PBEsol+DMFT predicts that ScAgCr2O8 (I-4m2) has a largest lasting moment of a d shell in the paramagnet of 0.000 μB and a largest instantaneous moment of a d shell of 1.694 μB.
PBEsol+DMFT predicts that KMnBr₆ (R3̄) (lattice fixed to that of KReBr₆) has a largest lasting moment of a d shell in the paramagnet of 3.331 μB and a largest instantaneous moment of a d shell of 3.548 μB.
PBEsol+DMFT predicts that BaLaMn₂S₅ (P4/mmm) (+1.5% (001) biaxial strain) has a largest lasting moment of a d shell in the paramagnet of 3.912 μB and a largest instantaneous moment of a d shell of 4.032 μB.